reaction of Ti(OH)₃-NHTi(OH)₃ (a model cluster for the oxidized titanium nitride surface) with H₂O₂ in water that breaks the Ti–N bond without O–O cleavage, 3 additional explicit water molecules, 1 M etchant, pathway in which the metal first binds the incoming group
functional: LC-ωPBE-D3(BJ)/SMD//B3LYP-D4
remark: this method missed its lab check; includes the metal's uptake of water; the metal may hold too few waters; forms with a further bridge, which can be much lower, were left out
Gibbs energy change ΔG for forming the prereaction complex from the separated reactants at 25 °C: -15.7 kJ mol⁻¹
Gibbs energy of activation Δ‡G for TS1 measured from the isolated reactants (formation of the Ti-O bond, 25 °C): -17.4 kJ mol⁻¹
ΔG for forming the first intermediate, with the bond unbroken and a new non-water ligand on the metal, from the separate reactants at 25 °C: -20.2 kJ mol⁻¹
Gibbs free energy of the second transition state (H transfer) relative to the separated reactants at 25 °C: -12.9 kJ mol⁻¹
relative free energy of the bond-intact second intermediate bearing a new non-aqua ligand on the metal (25 °C, sum of isolated reactants set to zero): -36.2 kJ mol⁻¹
G(TS3, H transfer) − G(isolated reactants) at 25 °C: -33.6 kJ mol⁻¹

amorphous In-Ga oxide (In:Ga = 3:1), In atom (bonded to 5 O and 1 H; to 6 O without the defect; 2.22 Å from the defect) at an O vacancy holding two H (charge +2; as one H on metal and a hydroxyl; the missing O was bonded to 4 In; nearest metals In at 2.2 Å, In at 2.2 Å, In at 2.2 Å, In at 2.7 Å and In at 3.8 Å)
functional: r2SCAN meta-GGA
remark: not checked against measurements; a learned potential made the glass; without the cell's charged background, about 0.2 eV higher per unit of positive charge; with the core hole its sign may differ
initial-state In 1s core-level binding energy shift relative to the In average in the defect-free film: 0.54 eV
initial-state chemical shift of the In 1s XPS binding energy from the same atom's defect-free value: 0.45 eV

titanium carbosilicide in P6₃/mmc, hexagonal, Rh_Si defect
functional: PBEsol on r2SCAN geometries
remark: not checked against measurements
dissolution energy of Rh with elemental bulk Rh and Si as reference states: 0.79 eV

Al(CH3)2Cl adsorbed on Al/Sc-terminated Al3Sc(111) precovered with 2.5 (MeCp) per nm², surface cell area 2.03 nm²
functional: r2SCAN+rVV10//rev-vdW-DF2
remark: the same calculation in rev-vdW-DF2 missed its lab check on clean surfaces; the surface itself rearranges; the layer rearranges into a higher form than its reference, and a lower one may exist; an adsorbed state may be short-lived; may include a further rebuilding of the surface; the clean surface's cell may differ in width
change in adsorption energy relative to the clean surface (positive = weaker binding): 0.45 eV

antiparallel bilayer of Bi2Te3 midway between AbCaB CbAcB and AbCaB AcBaC stacking, stacking notation starts at the bottom, capitals mark anions
functional: optB86b-vdW
remark: not checked against measurements; sensitive to the choice of valence shells
energy relative to AbCaB CbAcB stacking: 36.09 meV per unit cell
van der Waals gap (distance between facing atomic planes): 3.076 angstrom

Ir(C₂H₄)₂(acac)/purge/H₂O/purge cycle for thermal ALD of Ir on Ir(100), doses: 10 Pa for 2 s then 100 Pa for 10 s, with 5 s purges, acac: acetylacetonate
functional: a mean-field microkinetic model on r2SCAN+rVV10//rev-vdW-DF2 (worse than guessing on published processes)
remark: this model missed its lab check; the precursor already loosens a ligand as it lands; the model has no sink for the precursor's carbon, so any that stays limits growth
onset temperature of the ALD window in a scan from 50 to 400 °C: 175 °C

RuO₄ adsorbed on a bare GaN(10-10) slab, coverage 1.01 per nm², reacted: split into RuO3 (on Ga and N) and O (on Ga), 1 Ru-O bond opened
functional: r2SCAN+rVV10
remark: not checked against measurements; other products may be lower
adsorption energy with surface reaction, referenced to the gas-phase molecule (exothermic negative): -2.34 eV

Au 2-mer on Si(111) with a complete CH₃ termination of one CH₃ on every top Si atom, most favorable adsorption geometry found, cluster unreacted with the surface
functional: rev-vdW-DF2
remark: the same calculation in r2SCAN+rVV10 missed its lab check; may include a change of the surface itself; an atom lies within the surface; includes the cost of raising sunken adatoms to the surface; the intact adatom is only metastable
cluster binding energy per atom vs. separated adatoms on the surface (positive = bound): 1.08 eV
ΔE for detaching one adatom to infinite separation on the surface: 2.16 eV